With rMS-RPBEl, we obtain for Sb$_4$Se$_3$ (space group R-3m) (remark: doubtful: it includes the strain energy of another functional's geometry) an enthalpy of formation of -0.10 eV/atom.
Calculations on NiV (space group P4/mmm) with r²SCAN yield an enthalpy of formation of -0.18 eV/atom.
With rVV10, we obtain for orthorhombic SeSn (space group Pnma) (+0.8% uniaxial strain parallel to [100]) a ΔE vs. the undeformed cell of 0.246 meV/atom and a stress along the uniaxial loading direction (positive for tension) of 0.339 GPa.
With PBEsol, we obtain for SnSrTe$_2$ (space group Cm) a cell volume per atom of 34.1 Å^3/atom.